{"compound": "α-cristobalite SiO2(101) slab terminated by 4.9 single Si–OH groups per nm² of surface", "system": "etch step (*O)3Si(SH) + HF(g) → (*O)2SiF(SH) + *OH (HF breaking the Si-O back bond), 1.63 nm² cell", "method": "transition-state theory on HSE06-D3(BJ)//r²SCAN+rVV10", "remark": "r2SCAN+rVV10 missed its lab check on barriers", "log10 of the forward rate per vacant site (s⁻¹) from the gas at a reactant partial pressure of 1 Torr and 25 °C": -12.8, "log10 of the forward rate per vacant site (s⁻¹) from the gas at a reactant partial pressure of 1 Torr and 250 °C": -6.4, "log10 of the forward rate per vacant site (s⁻¹) from the gas at a reactant partial pressure of 1 Torr and 600 °C": -3.0, "log10(k/s⁻¹) for barrier crossing from the adsorbed state at 25 °C": -11.2, "log10(k/s⁻¹) for barrier crossing from the adsorbed state at 250 °C": -1.3, "log10(k/s⁻¹) for barrier crossing from the adsorbed state at 600 °C": 3.9}
{"compound": "hydrogen-passivated Si(100)-2×1 surface with one hydrogen atom on each dimer atom", "system": "etch step (*Si)2(*SiH)SnH + HCl(g) → (*Si)2SnHCl + *SiH2 (HCl breaking the Sn-Si dimer bond; Sn in place of the reacting Si atom), 1.18 nm² cell", "method": "transition-state theory on HSE06-D3(BJ)//r²SCAN+rVV10 with a ωB97M-V cluster correction", "remark": "r2SCAN+rVV10 missed its lab check on barriers", "log10 of the forward rate per vacant site (s⁻¹) from the gas at a reactant partial pressure of 1 Torr and 25 °C": -18.3, "log10 of the forward rate per vacant site (s⁻¹) from the gas at a reactant partial pressure of 1 Torr and 250 °C": -9.0, "log10 of the forward rate per vacant site (s⁻¹) from the gas at a reactant partial pressure of 1 Torr and 600 °C": -3.9, "log10(k/s⁻¹) for barrier crossing from the adsorbed state at 25 °C": -11.8}
{"compound": "clean β2(2×4)-reconstructed InAs(001)", "system": "reaction AsH3(g) → AsH2* + H* (dissociative adsorption) at the two atoms of one dimer (bare As and bare As), the dimer is a top one, 2.96 nm² cell", "method": "transition-state theory on RPBE//r²SCAN+rVV10", "remark": "r2SCAN+rVV10 missed its lab check on barriers; the saddle may be that of another motion", "log10 of the rate in s⁻¹ per unoccupied site for gas-phase reactant at 1 Torr crossing the barrier at 400 °C": -5.2, "log10 of the rate in s⁻¹ per unoccupied site for gas-phase reactant at 1 Torr crossing the barrier at 550 °C": -3.6, "log10 of the rate in s⁻¹ per unoccupied site for gas-phase reactant at 1 Torr crossing the barrier at 700 °C": -2.5, "log10(k/s⁻¹) from an intermediate at 400 °C": 3.1}
{"compound": "Si3N4(0001) (β phase) covered by NH2 at 6.0 per nm² and NH at 6.0 per nm²", "system": "etch step (*N)2(*NH)Si(NH2) + COF2(g) → (*N)2(*NH)SiF + NH2(COF)(g) (COF2 replacing NH2), 1.50 nm² cell", "method": "transition-state theory on rev-vdW-DF2//r²SCAN+rVV10", "remark": "r2SCAN+rVV10 missed its lab check on barriers; a barrierless path may exist", "base-10 logarithm of the forward rate per unoccupied site in s⁻¹, from the gas at 1 Torr, 25 °C": -1.2, "base-10 logarithm of the forward rate per unoccupied site in s⁻¹, from the gas at 1 Torr, 250 °C": -0.6, "base-10 logarithm of the forward rate per unoccupied site in s⁻¹, from the gas at 1 Torr, 600 °C": -0.2, "log10(k/s⁻¹) from the adsorbed state at 25 °C": 3.1, "log10(k/s⁻¹) from the adsorbed state at 250 °C": 7.1, "log10(k/s⁻¹) from the adsorbed state at 600 °C": 9.2}
{"compound": "clean (110) surface of In0.5Ga0.5As", "system": "reaction PH3(g) → PH2* + H* (dissociative adsorption; PH2 goes to the Ga atom and H to the As atom) at two bonded surface atoms (bare Ga and bare As), 1.46 nm² cell", "method": "transition-state theory on ωB97M-V//r²SCAN+rVV10", "remark": "r2SCAN+rVV10 missed its lab check on barriers; one random arrangement of the alloy", "log10 of the rate in s⁻¹ per unoccupied site for gas-phase reactant at 1 Torr crossing the barrier at 400 °C": -4.4, "log10 of the rate in s⁻¹ per unoccupied site for gas-phase reactant at 1 Torr crossing the barrier at 550 °C": -3.1, "log10 of the rate in s⁻¹ per unoccupied site for gas-phase reactant at 1 Torr crossing the barrier at 700 °C": -2.1, "log10(k/s⁻¹) from the adsorbed state at 400 °C": 0.8, "log10(k/s⁻¹) from the adsorbed state at 550 °C": 2.9, "log10(k/s⁻¹) from the adsorbed state at 700 °C": 4.4}
{"compound": "OH/4H-SiC(0001) (1 OH per surface Si site)", "system": "etch step (*C)3Si(OH) + HCl(g) → (*C)3SiCl + H2O(g) (HCl replacing OH), 0.98 nm² cell", "method": "transition-state theory on RPBE//r²SCAN+rVV10", "remark": "r2SCAN+rVV10 missed its lab check on barriers; on the hexagonally stacked one of this polytype's two terraces; the saddle may be that of another motion", "log10 of the forward rate per vacant site (s⁻¹) from the gas at a reactant partial pressure of 1 Torr and 25 °C": -39.2, "log10 of the forward rate per vacant site (s⁻¹) from the gas at a reactant partial pressure of 1 Torr and 250 °C": -21.2, "log10 of the forward rate per vacant site (s⁻¹) from the gas at a reactant partial pressure of 1 Torr and 600 °C": -11.5}
{"compound": "H-terminated Si(001)-(2×1)", "system": "reaction GeH4(g) + H* → GeH3* + H2(g) (exchange with a surface group; the molecule's Ge atom gives one of its own H atoms to the leaving group, and takes the surface's) at a surface Ge atom next to Ge, 2.36 nm² cell", "method": "transition-state theory on r²SCAN+rVV10", "remark": "not checked against measurements; a lower path may exist", "log10 of the rate in s⁻¹ per unoccupied site for gas-phase reactant at 1 Torr crossing the barrier at 400 °C": -9.3, "log10 of the rate in s⁻¹ per unoccupied site for gas-phase reactant at 1 Torr crossing the barrier at 600 °C": -5.9, "log10 of the rate in s⁻¹ per unoccupied site for gas-phase reactant at 1 Torr crossing the barrier at 800 °C": -3.8, "log10 of the rate in s⁻¹ per unoccupied site for gas-phase reactant at 1 Torr crossing the barrier at 1000 °C": -2.2}
{"compound": "adsorbate-free Ge(001)-(2×1) strained biaxially by −3.0% in the surface plane", "system": "reaction SiHCl3(g) → SiHCl2* + Cl* (dissociative adsorption; the two halves go to the two atoms of one dimer) at whichever two nearby dimer atoms give the lowest path (bare Ge and bare Ge), 2.41 nm² cell", "method": "transition-state theory on r²SCAN+rVV10", "remark": "this method missed its lab check on barriers", "log10 of the rate in s⁻¹ per unoccupied site for gas-phase reactant at 1 Torr crossing the barrier at 300 °C": 0.3, "log10 of the rate in s⁻¹ per unoccupied site for gas-phase reactant at 1 Torr crossing the barrier at 400 °C": 0.4, "log10 of the rate in s⁻¹ per unoccupied site for gas-phase reactant at 1 Torr crossing the barrier at 500 °C": 0.5, "log10(k/s⁻¹) from the adsorbed state at 300 °C": 8.3, "log10(k/s⁻¹) from the adsorbed state at 400 °C": 8.8, "log10(k/s⁻¹) from the adsorbed state at 500 °C": 9.1}